Simulation summary

amorphous SiO2 with 4.1 OH per nm², reaction O-H* + O-Mn(iPr-amd)* → (O)2Mn* + HiPr-amd (later ligand exchange; following O-H* + Mn(iPr-amd)2 → O-Mn(iPr-amd)* + HiPr-amd; the grafted Mn is bonded to one O and one OH of the surface; iPr-amd = N,N'-diisopropylacetamidinato), 1.45 nm² cell by transition-state theory on HSE06-D3(BJ)//r²SCAN+rVV10 (remark: r2SCAN+rVV10 missed its lab check on barriers; a second program differs on some of this step's energies; one patch of a glass that a learned potential made; the products lie above the transition state) → log₁₀ of the first-order rate constant for barrier crossing at 100 °C, in s⁻¹ 11.7, log₁₀ of the first-order rate constant for barrier crossing at 200 °C, in s⁻¹ 11.9, log₁₀ of the first-order rate constant for barrier crossing at 300 °C, in s⁻¹ 12.0, log₁₀ of the first-order rate constant for barrier crossing at 400 °C, in s⁻¹ 12.1